Simulation summary

At the HSE03 level, orthorhombic Hf-Au-Zn compound HfAu$_4$Zn [Cmmm] shows a computed bandgap of 0.00 eV.
At the DFT-HSE06 level, Hf4AlPb [I422] shows a computed bandgap of 0.00 eV.
According to DFT-r2SCAN, monoclinic nickel tungstate (NiWO$_4$) [P2/c] ((001)-plane biaxial strain: -1%) (remark: not the ground state) has a computed bandgap of 1.63 eV. Measurements on unstrained NiWO4 (wolframite, P2/c) find a band gap of 2.97 eV.
At the GW (G0W0 from HSE06) level, zincblende cadmium sulfide [F$\bar{4}$3m] (uniaxial strain ε = +0.75% along [111]) shows a computed bandgap of 2.47 eV. Experiment gives unstrained CdS (zincblende, F-43m) a band gap of 2.4 eV (300 K, direct).